We ran PBEsol on Sr₃ReH₇ (P6₃/mmc) (-1.5% strain applied along the [0001] axis) and found that its cell volume per atom is 15 Å^3/atom.